{"formula": "PdPt9Al6", "sg": "Pm", "case": "far pair", "xc": "r2SCAN meta-GGA", "electronic density of states near the Fermi level (within about 0.4 eV) [states/eV per atom]": 0.277, "pairwise interaction energy ΔE_int (positive = repulsive) [eV]": -0.026}
{"formula": "cobalt distannide", "sg": "I4/mcm", "case": "As substitutional on Co, substitution level 1/8", "xc": "DFT (PBEsol)", "electronic density of states near the Fermi level (within about 0.4 eV) [states/eV per atom]": 0.575}
{"formula": "Sc10Ge3Te3", "sg": "P-62m", "case": "neutral Sc-on-Te antisite defect, calculated in a cell of 32 atoms", "xc": "DFT (PBEsol)", "electronic density of states near the Fermi level (within about 0.4 eV) [states/eV per atom]": 0.905}
{"formula": "ScCu2O4", "sg": "I41/a", "xc": "DFT (PBEsol)", "electronic density of states near the Fermi level (within about 0.4 eV) [states/eV per atom]": 0.413, "spin polarization near the Fermi level [%]": 27.75, "largest single-site spin moment (m_max) [Bohr magnetons]": 0.227}